Calculated properties

According to an optimally tuned hybrid (PBE-based, with a spin-orbit correction), ZnInAsTe (R3m, rhombohedral) has a calculated lowest direct band gap minus fundamental band gap from the optimally tuned hybrid of 0.00 eV.